According to ωB97M-V//r²SCAN+rVV10, the reaction Fe* + Hhfac(g) → Fe(hfac)* + H* (on O) at a top Fe atom (originally bonded to 5 O) on bare α-Fe2O3(01-12) (1.35 nm² cell) (remark: not checked against measurements) has a reaction energy of the ligand's uptake of -2.75 eV.